Within r2SCAN, Zr2Ti3Ge4 (P21/c) (+2.4% biaxial strain parallel to (001), zero out-of-plane strain) is found to have a nearest-neighbor distance averaged over all atoms of 2.640 angstrom, a d_min(Ge–first shell) of 2.588 angstrom and a longest Ge–neighbour distance in the first coordination sphere of 3.035 angstrom.

Within LDA, Pt3Pb3Se5Te (P3m1) (remark: doubtful: it includes the strain energy of another functional's geometry) is found to have a ΔE_f of -0.23 eV/atom.